DFT results

Compound & Space group & Theory & Remark & Energy relative to the composition-weighted average of Mn₂IrRh₂PtAl₂ and Mn₂IrRh₂PtGa₂ in their P4̄m2 forms [meV per atom] \\
\hline
Mn₂IrRh₂PtAlGa & I2₁2₁2₁ & LDA & doubtful: it includes the strain energy of another functional's geometry & -0.805 \\
Mn4Ir2Rh4Pt2AlGa3 & Fmm2 & r²SCAN & doubtful: it includes the strain energy of another functional's geometry & -0.675 \\